First-principles data

Compound & Symmetry & Case & Method & Computed bandgap energy [eV] \\
\hline
CoPt$_2$Ni & I4/mmm & (100) slab, 9.4 Å film & HSE06 & 0.00 \\
Zn$_3$CdGe$_4$N$_8$ & P1 & - & AK13 & 2.43 \\